YHf2N3 (10-12) surface [P-3m1] by DFT-r2SCAN → specific surface energy 1.5 J/m^2
Ba7Cr(O2)8 (201) surface [Cm] by DFT-r2SCAN → specific surface energy 0.3 J/m^2
IrB2 (110) surface [C2/m] by DFT-r2SCAN → specific surface energy 1.0 J/m^2
Mg7Tl5 (20-1) surface [C2/m] by r²SCAN+rVV10 → specific surface energy 0.7 J/m^2
MoPd4 (0001) surface [R-3m] by r²SCAN+rVV10 → specific surface energy 1.7 J/m^2
TlSc3N2 (0001) surface [P6_3/mmc] by DFT-r2SCAN → specific surface energy 1.7 J/m^2
TaRhGa (10-13) surface [P6_3/mmc] by DFT-r2SCAN → specific surface energy 2.0 J/m^2
GdFeO3-type LaTiO3 (001) surface by r²SCAN+rVV10 → specific surface energy 1.4 J/m^2
Be8Cd8Ge16BiP31 (1-10) surface [P1] by DFT-r2SCAN → specific surface energy 0.8 J/m^2
Ba2SrTeO6 (210) surface [Fm-3m] by DFT-r2SCAN → specific surface energy 1.1 J/m^2
Hf3Pd3Al2 (113) surface [Cmcm] by DFT-r2SCAN → specific surface energy 1.7 J/m^2
La2SnTe (24-1) surface [C2/c] by r²SCAN+rVV10 → specific surface energy 0.7 J/m^2